Calculated properties

We ran r2SCAN+rVV10 on the etch step (*O)SiF3 + FNO(g) → *ONO + SiF4(g) (FNO breaking the last Si-O back bond; once the site has reacted with 1 HF) on a-SiO2 (4.1 F/nm²) (at the silicon atom originally bound to fluorine at 1.56, 1.57 and 1.57 Å and to oxygen at 1.61 Å, with the 1.61 Å bond being cleaved, 1.45 nm² slab model) (remark: one patch of a glass that a learned potential made; one site of one small amorphous model; the surface is metastable, as it has a lower form) and found that its Δμ_⊥ per cell (outward positive, post-step minus pre-step surface, any gas product gone) is 0.17 e Å.
We ran LAK on r2SCAN geometries on a Ga atom (bonded to 4 O; 3.41 Å from the defect) at an O vacancy holding one H (charge +1; as H on metal; the missing O was bonded to 2 Ga and 2 Zn; nearest metals Zn at 1.6 Å, Zn at 2.2 Å, Ga at 2.3 Å, Ga at 2.6 Å and Ga at 3.5 Å) in a-InGaZnO4 (cooling rate 3 K/ps) (remark: such values missed their lab check; a learned potential made the glass) and found that its C_Q (e²qQ/h) of ⁷¹Ga is 8.3 MHz.
We ran HSE06 on interstitial O near the interface of amorphous HfO2 on amorphous In3GaZn2O8 (1.8 Å into the amorphous In3GaZn2O8 from interface 1, bonded to 1 Hf + 1 O at charge +2, bonded to 1 Hf + 2 Zn at charge -2) (remark: one site in one model) and found that its total spin magnetization in charge state 0 is 0.00 Bohr magnetons, its shortest bond distance from the O atom, to a neighboring O, charge state 0 is 1.417 Å and its IAO charge on the oxygen atom (q = 0) is -0.42 e.
We ran LDA on Sc-doped antipolar orthorhombic Pbca Hf0.5Zr0.5O2 with 6.25% Sc on the cation sites and 1.56% charge-compensating O vacancies on the O sites (polar-phase (111) in-plane lattice, ε_∥ = +3%, this phase in its lowest-energy epitaxial orientation, single quasirandom Hf15Zr15Sc2O63 supercell) (remark: not checked against measurements) and found that its smallest of the three pseudocubic lattice parameters is 5.040 Å, its intermediate pseudocubic lattice parameter is 5.089 Å and its longest pseudocubic lattice constant is 5.238 Å.
We ran ωB97X-D3(BJ) on gaseous MoCl5(OH) (name: pentachloro(hydroxo)molybdenum) and found that its min. Mo-Cl distance (centre to ligand) is 2.258 Å, its maximum Mo–Cl distance (central atom to ligand) is 2.353 Å, its d(Mo–O) is 1.820 Å, its minimum Cl-Mo-Cl angle is 82 °, its largest Cl–Mo–Cl bond angle is 176 ° and its Cl-Mo-O bond angle (min.) is 79 °.
When Sb at the Zn position in wurtzite zinc oxide (direction-averaged, defect charge +1, carrier-phonon scattering not included) is calculated with HSE06 (partly with r2SCAN force constants) + T-matrix and Boltzmann transport (remark: the same calculation in r2SCAN missed its lab check on dopants that give free carriers; the defect's scattering is probably a little low), the critical defect concentration for a 10% drop in κ_L at 300 K is 2.8e+18 cm⁻³ and the critical defect concentration for a 50% drop in κ_L at 300 K is 6.3e+19 cm⁻³.
When Cu impurity at the Sigma 3 (111) symmetric tilt boundary about [1-10] in bcc Mo (one solute per 0.69 nm² of boundary area) is calculated with r2SCAN (remark: not checked against measurements), the energy change on moving the solute from a substitutional site in bulk Mo to its most stable site on either fracture surface is -1.37 eV.
When a C atom (bonded to 3 H and C; 3.3 Å above the adsorbate-free surface's top heavy atom; one of 3 alike) of intact adsorbed Si(OEt)4 on pristine RuAl (110) facet (coverage = 1.00/nm2) is calculated with r2SCAN on r2SCAN+rVV10 geometries (remark: at best metastable, as a reacted form is lower), the initial-state Bader charge of C (no core hole) is 0.08 e, the net Bader charge of the core-ionized carbon atom, core-hole charge included is -1.11 e and the gain in QTAIM electron population of the adsorbate due to the core hole (exaggerates the charge transfer) is 0.49.